a-In–Ga–Zn–O with cation ratio In:Ga:Zn = 2:3:1, O atom (bonded to 2 In and 1 Ga; 2.55 Å from the defect) at an O vacancy holding one H (charge -1; as H on metal; the missing O was bonded to 1 In and 2 Ga; nearest metals Ga at 2.0 Å, In at 2.1 Å, Ga at 2.2 Å, Ga at 2.6 Å and Ga at 3.4 Å); LAK on r2SCAN geometries (remark: such values missed their lab check; a learned potential made the glass; it may ionize in a larger cell; metals trap two of the electrons, and in HSE06 such forms are almost never as stable as charge +1); quadrupole coupling C_Q of ¹⁷O: 4.65 MHz
InGaZnO4 in the amorphous phase, O atom (bonded to 2 Ga and 1 Zn; 3.92 Å from the defect) at an O vacancy (charge 0; the missing O was bonded to 1 Ga and 3 Zn; nearest metals Zn at 1.7 Å, Zn at 1.8 Å, Ga at 1.8 Å, Zn at 2.6 Å and In at 3.4 Å); HSE06 on r2SCAN geometries (remark: such values missed their lab check; a learned potential made the glass); quadrupole coupling C_Q of ¹⁷O: 3.66 MHz
a-In–Ga–Zn–O with cation ratio In:Ga:Zn = 2:1:1, O atom (bonded to 3 In and 1 Ga; 2.78 Å from the defect) at an O vacancy holding one H (charge +1; as H on metal; the missing O was bonded to 3 In and 1 Zn; nearest metals In at 1.9 Å, In at 2.2 Å, In at 2.3 Å, Ga at 3.5 Å and Zn at 3.5 Å); LAK on r2SCAN geometries (remark: such values missed their lab check; a learned potential made the glass; includes a lasting rearrangement of the glass); quadrupole coupling C_Q of ¹⁷O: 2.47 MHz
amorphous In-Ga-Zn oxide (In:Ga:Zn = 1:4:1), O atom (bonded to 1 In and 3 Ga; to 1 In and 2 Ga without the defect; 3.81 Å from the defect) at interstitial H (charge -1; as a hydroxyl; nearest metals Ga at 2.4 Å, Zn at 2.5 Å, Zn at 2.5 Å, Ga at 2.8 Å and In at 3.0 Å); LAK on r2SCAN geometries (remark: such values missed their lab check; a learned potential made the glass; it may ionize in a larger cell; metals trap two of the electrons, and in HSE06 such forms are almost never as stable as charge +1); quadrupole coupling C_Q of ¹⁷O: 2.73 MHz
a-In–Ga–Zn–O with cation ratio In:Ga:Zn = 1:3:2, O atom (bonded to 1 In, 1 Ga and 1 Zn; 2.75 Å from the defect) at an O vacancy holding two H (charge +2; as one H on metal and a hydroxyl; the missing O was bonded to 2 Ga and 1 Zn; nearest metals Ga at 1.9 Å, Ga at 2.0 Å, Zn at 2.9 Å, Ga at 3.3 Å and Ga at 3.3 Å); r2SCAN (remark: such values missed their lab check; a learned potential made the glass); quadrupole coupling C_Q of ¹⁷O: 5.14 MHz; field-gradient asymmetry η: 0.37
a-In–Ga–Zn–O with cation ratio In:Ga:Zn = 10:1:1, O atom (bonded to 2 In and 1 Zn; to 3 In and 1 Zn without the defect; 1.85 Å from the defect) at interstitial H (charge -1; as a hydroxyl; nearest metals In at 2.6 Å, Zn at 2.6 Å, In at 2.7 Å, In at 2.8 Å and Zn at 2.9 Å); HSE06 on r2SCAN geometries (remark: such values missed their lab check; a learned potential made the glass; it may ionize in a larger cell; metals trap two of the electrons, and in HSE06 such forms are almost never as stable as charge +1); quadrupole coupling C_Q of ¹⁷O: 4.09 MHz
amorphous oxide of In and Ga in the atomic ratio 1:2, O atom (bonded to 3 Ga; 3.79 Å from the defect) at an O vacancy (charge +2; the missing O was bonded to 4 Ga; nearest metals Ga at 2.1 Å, Ga at 2.1 Å, Ga at 2.1 Å, Ga at 2.2 Å and Ga at 3.3 Å); LAK on r2SCAN geometries (remark: such values missed their lab check; a learned potential made the glass); quadrupole coupling C_Q of ¹⁷O: 5.68 MHz
amorphous In-Ga oxide (In:Ga = 2:1), O atom (neighbours Ga at 1.93 Å (which has 5 O), In at 2.11 Å (6 O), In at 2.18 Å (5 O); 1.87 Å from the defect) at an O vacancy (charge +2; the missing O was bonded to 3 In and 1 Ga; nearest metals Ga at 2.1 Å, In at 2.2 Å, In at 2.6 Å, In at 2.6 Å and Ga at 3.3 Å); LAK on r2SCAN geometries (remark: such values missed their lab check; a learned potential made the glass); quadrupole coupling C_Q of ¹⁷O: 2.37 MHz; field-gradient asymmetry η: 0.41
amorphous oxide of In and Ga in the atomic ratio 1:1, O atom (bonded to 3 In and 1 Ga; 3.10 Å from the defect) at an O vacancy holding one H (charge +1; as H on metal; the missing O was bonded to 2 In and 2 Ga; nearest metals In at 2.2 Å, Ga at 2.4 Å, Ga at 2.4 Å, In at 2.8 Å and Ga at 3.4 Å); LAK on r2SCAN geometries (remark: such values missed their lab check; a learned potential made the glass); quadrupole coupling C_Q of ¹⁷O: -2.72 MHz
a-In–Ga–Zn–O with cation ratio In:Ga:Zn = 2:1:3, O atom (bonded to 3 In and 1 Zn; 3.71 Å from the defect) at interstitial H (charge +1; as a hydroxyl; nearest metals Zn at 2.3 Å, Zn at 2.3 Å, Zn at 2.7 Å, Zn at 2.7 Å and Ga at 2.8 Å); HSE06 on r2SCAN geometries (remark: such values missed their lab check; a learned potential made the glass); quadrupole coupling C_Q of ¹⁷O: 3.65 MHz
a-In–Ga–Zn–O with cation ratio In:Ga:Zn = 5:1:3, O atom (bonded to 1 In and 2 Zn; 2.58 Å from the defect) at an O vacancy (charge +2; the missing O was bonded to 1 In, 1 Ga and 2 Zn; nearest metals Zn at 2.0 Å, Zn at 2.3 Å, In at 2.6 Å, Ga at 2.9 Å and Ga at 3.2 Å); HSE06 on r2SCAN geometries (remark: such values missed their lab check; a learned potential made the glass; includes a lasting rearrangement of the glass); quadrupole coupling C_Q of ¹⁷O: 4.75 MHz
a-In–Ga–Zn–O with cation ratio In:Ga:Zn = 2:2:1, O atom (bonded to 2 In and 1 Ga; 2.74 Å from the defect) at interstitial H (charge -1; as H on metal; nearest metals Zn at 1.8 Å, In at 1.8 Å, Ga at 2.5 Å, Ga at 3.1 Å and In at 3.2 Å); r2SCAN (remark: such values missed their lab check; a learned potential made the glass; usually not the lowest form at this charge); quadrupole coupling C_Q of ¹⁷O: 4.67 MHz; field-gradient asymmetry η: 0.24
amorphous oxide of Ga and Zn in the atomic ratio 1:1, O atom (bonded to 1 Ga and 3 Zn; 3.82 Å from the defect) at interstitial H (charge -1; as a hydroxyl; nearest metals Ga at 2.3 Å, Zn at 2.5 Å, Zn at 2.8 Å, Zn at 2.9 Å and Zn at 3.0 Å); HSE06 on r2SCAN geometries (remark: such values missed their lab check; a learned potential made the glass; metals trap two of the electrons, and in HSE06 such forms are almost never as stable as charge +1; includes a lasting rearrangement of the glass; the sign means little, as η is near 1); quadrupole coupling C_Q of ¹⁷O: -3.24 MHz
a-In–Ga–Zn–O with cation ratio In:Ga:Zn = 4:1:1, O atom (bonded to 4 In at 2.06 to 2.47 Å), undefected host, quenched structure no. 1; r2SCAN (remark: such values missed their lab check; a learned potential made the glass); quadrupole coupling C_Q of ¹⁷O: 3.56 MHz; field-gradient asymmetry η: 0.55
a-In–Ga–Zn–O with cation ratio In:Ga:Zn = 2:1:2, O atom (bonded to 3 In; 3.22 Å from the defect) at an O vacancy (charge 0; the missing O was bonded to 1 In and 2 Ga; nearest metals Ga at 1.2 Å, In at 1.9 Å, Ga at 2.1 Å, Ga at 3.3 Å and Zn at 3.4 Å); HSE06 on r2SCAN geometries (remark: such values missed their lab check; a learned potential made the glass; it may ionize in a larger cell); quadrupole coupling C_Q of ¹⁷O: 5.04 MHz
amorphous oxide of In and Zn in the atomic ratio 2:1, O atom (bonded to 4 In; 3.73 Å from the defect) at interstitial H (charge +1; as a hydroxyl; nearest metals In at 2.4 Å, In at 2.7 Å, In at 2.8 Å, In at 2.9 Å and In at 3.3 Å); LAK on r2SCAN geometries (remark: such values missed their lab check; a learned potential made the glass); quadrupole coupling C_Q of ¹⁷O: -2.27 MHz